Ni at the Cu/TiN coincidence phase boundary with (111) planes facing each other and N-terminated TiN, 0.66 nm² of interface per solute atom, surface cell ratio 4:3, relative rotation 30°, residual TiN strain -2.4% / -2.4%
functional: PBEsol
remark: the same calculation in r2SCAN missed its lab check; an idealized interface, with no sites tried inside the TiN
Rice-Wang change in the work of separation per solute atom (negative if embrittling) (solute on the Cu fracture surface): 0.15 eV

amorphous indium zinc oxide with an atomic In:Zn ratio of 1:2, Zn atom (bonded to 5 O; 2.75 Å from the defect) at interstitial H (charge +1; as a hydroxyl; nearest metals Zn at 2.4 Å, Zn at 2.6 Å, Zn at 2.6 Å, In at 2.7 Å and Zn at 2.8 Å)
functional: r2SCAN
remark: such values missed their lab check; a learned potential made the glass
quadrupole coupling C_Q of ⁶⁷Zn: 21.4 MHz
field-gradient asymmetry η: 0.37

the gas-phase reaction WOI → WO + I
functional: a collision-limit estimate on r2SCAN-D4//PBE0-D3(BJ) with Lindemann falloff
remark: not checked against measurements; spin-orbit coupling is treated only roughly; a ground state's spin is unsure
log10 of an upper bound on the rate constant in s⁻¹ (300 °C, in 100 Pa of N2): -21.7

AlN(0001) with a mixed 3:1 NH$_{2}$:NH$_{3}$ termination, one group on every top Al atom, reaction N-H* + Ru(EtCp)2 → N-Ru(EtCp)* + EtCpH (Ru(EtCp)2 = bis(ethylcyclopentadienyl)ruthenium), 1.00 nm² supercell
functional: rev-vdW-DF2//r2SCAN+rVV10
remark: not checked against measurements; the gaseous product is hardly bound there; the polar slab has an unscreened field
reaction energy (from the separated reactants to the adsorbed products): 2.70 eV

gaseous TaF4Cl⁻, doublet, anion of: chlorotetrafluorotantalum
functional: ωB97X-D3(BJ)
zero-point energy: 0.223 eV
lowest harmonic wavenumber: 46 cm-1
highest harmonic wavenumber: 635 cm-1

ZrO2 (space group P42/nmc), tetragonal structure, in tension along [001], other stresses relaxed
functional: r2SCAN
remark: past the first instability in r2SCAN
strain energy (at 20% tensile strain): 190.9 meV/atom
strain energy (at 22.5% tensile strain): 220.8 meV/atom

reaction Ru(dmpd)2* + H* → Ru(dmpd)* + Hdmpd* on Ru(0001) precovered with 5.0 H per nm², 1.59 nm² cell, Hdmpd: 2,4-dimethyl-1,3-pentadiene, dmpd: 2,4-dimethylpentadienyl
functional: harmonic transition-state theory on optB88-vdW//rev-vdW-DF2
remark: the same calculation in rev-vdW-DF2 missed its lab check on clean surfaces' barriers; the search may have missed a lower arrangement of the layer; the barrier may be too low, as DFT didn't follow the whole path; DFT didn't follow the whole path; may be too fast, as any rise to the separated fragments isn't counted
log10 of the forward rate constant in s⁻¹ (200 °C, per site at unit coverages): 3.6
log10 of the forward rate constant in s⁻¹ (300 °C, per site at unit coverages): 5.3
log10 of the forward rate constant in s⁻¹ (400 °C, per site at unit coverages): 6.6

O* + NH$_{2}$* → OH* + NH* on Si-terminated tetragonal MoSi$_{2}$(112)
functional: optB88-vdW//rev-vdW-DF2
remark: the same calculation in rev-vdW-DF2 missed its lab check; a much lower path may exist
activation barrier from the separately adsorbed reactants: 1.16 eV

InGaZnO$_{4}$ (amorphous, low density, 5.53 g/cm³), O atom (neighbours Ga at 1.86 Å (which has 4 O), In at 2.20 Å (6 O), In at 2.22 Å (5 O), In at 2.29 Å (5 O)), no defects, quench #1
functional: LAK ΔSCF on r2SCAN geometries
remark: not checked against measurements; a learned potential made the glass
core-level O 1s binding-energy shift (relative to its element's mean in the defect-free film): 0.40 eV

MgAl2O4 spinel (space group Fd-3m), As on Mg's site, with the pure elements as reservoirs
functional: rev-vdW-DF2 with HSE06 band edges
remark: not checked against measurements
formation energy with Fermi level in mid gap: 6.11 eV
most stable charge with Fermi level in mid gap: 1 e

gas-phase ligand exchange MoH2Cp2 + AlH3 → MoH3Cp + AlH2Cp
functional: ωB97M-V//ωB97X-D3(BJ)
remark: not checked against measurements; the saddle lies below the separated products
activation enthalpy at 298 K (from separated reactants, triplet path): 85.4 kJ/mol

rhombohedral lanthanum aluminium oxide (space group R-3c, no. 167), point defect H$_{\mathrm{i}}$, charge +1, C1 symmetry, local vibrational mode: the 2nd highest of 3, a bend or wag of H across its bond to O
functional: RPBE at r2SCAN's lattice
harmonic wavenumber: 1126 cm-1